Computed values

With r²SCAN+rVV10, we obtain for a random solid solution of Ge$_{x}$Zn$_{1-x}$Se (x = 0.625) (Pnma) (remark: The cell didn't keep the structure that is given, since its atoms moved up to 1.7 Å from their sites and it was strained by 10%, so its values are those of a distorted form; The semilocal gap was 0.05 eV narrower at other k-points than at the end members' valleys, so the gap is too wide by about that) a mean bond length d$_{av}$(Ge–Se) of 2.61 Å and a mean bond length d$_{av}$(Zn–Se) of 2.44 Å.

Calculations on a random alloy of Ru0.5Ti0.5 (P63/mmc) with r2SCAN (remark: The cell didn't keep the structure that is given, since the atoms of one kind of site moved 0.44 Å together, its atoms lie 0.43 Å (rms) from their sites and it was strained by 11%, so its values are those of a distorted form) yield an average Ru–Ru bond length of 2.88 Å, a mean bond length d$_{av}$(Ru–Ti) of 2.76 Å and an average Ti–Ti bond length of 2.91 Å.

With r²SCAN+rVV10, we obtain for a random solid solution of Cd$_{x}$Pb$_{1-x}$Se (x = 0.639) (P6$_{3}$mc) (remark: The cell didn't keep the structure that is given, since its atoms moved up to 1.8 Å from their sites, so its values are those of a distorted form) a mean bond length d$_{av}$(Cd–Se) of 2.66 Å and a mean bond length d$_{av}$(Pb–Se) of 2.99 Å.

Calculations on a random solid solution of Ge$_{x}$Rh$_{1-x}$Se (x = 0.75) (Pnma) with r²SCAN+rVV10 (remark: The cell didn't keep the structure that is given, since its atoms moved up to 2.2 Å from their sites, so its values are those of a distorted form) yield an average Ge–Ge bond length of 3.07 Å, a mean bond length d$_{av}$(Ge–Rh) of 2.47 Å, a mean bond length d$_{av}$(Ge–Se) of 2.75 Å, an average Rh–Rh bond length of 2.87 Å and a mean bond length d$_{av}$(Rh–Se) of 2.57 Å.

Calculations on a random alloy of Gd1.5Ho0.5Ti2O7 (Fd-3m) with r2SCAN (remark: The cell didn't keep the structure that is given, since the atoms of one kind of site moved 0.09 Å together, so its values are those of a distorted form) yield a mean bond length d$_{av}$(Gd–O) of 2.43 Å and a mean bond length d$_{av}$(Ho–O) of 2.41 Å.

With r²SCAN+rVV10, we obtain for a random alloy of Sb1.75In0.25S3 (Pnma) (remark: The cell didn't keep the structure that is given, since its atoms moved up to 1.0 Å from their sites, so its values are those of a distorted form) a mean bond length d$_{av}$(Sb–S) of 2.68 Å and a mean bond length d$_{av}$(In–S) of 2.70 Å.

With r²SCAN+rVV10, we obtain for a random alloy of Pb0.625Fe0.375S (Fm-3m) (remark: The cell didn't keep the structure that is given, since its atoms moved up to 1.3 Å from their sites and it was strained by 6%, so its values are those of a distorted form) a mean bond length d$_{av}$(Pb–S) of 3.01 Å and a mean bond length d$_{av}$(Fe–S) of 2.82 Å.

With r²SCAN+rVV10, we obtain for a random solid solution of Ge$_{x}$Sn$_{1-x}$Te (x = 0.756) (Fm-3m) (remark: The cell didn't keep the structure that is given, since the atoms of one kind of site moved 0.16 Å together, so its values are those of a distorted form) a mean bond length d$_{av}$(Ge–Te) of 3.05 Å and a mean bond length d$_{av}$(Sn–Te) of 3.13 Å.

With r²SCAN+rVV10, we obtain for a random solid solution of Pb$_{x}$La$_{1-x}$Te (x = 0.233) (Fm-3m) (remark: The cell didn't keep the structure that is given, since its atoms moved up to 1.5 Å from their sites, so its values are those of a distorted form) a mean bond length d$_{av}$(Pb–Te) of 3.59 Å and a mean bond length d$_{av}$(La–Te) of 3.28 Å.

With r2SCAN, we obtain for a random alloy of Mg1.476Pd0.524Si (Fm-3m) (remark: The cell didn't keep the structure that is given, since its atoms moved up to 1.1 Å from their sites, so its values are those of a distorted form) a mean bond length d$_{av}$(Mg–Si) of 2.74 Å and a mean bond length d$_{av}$(Pd–Si) of 2.59 Å.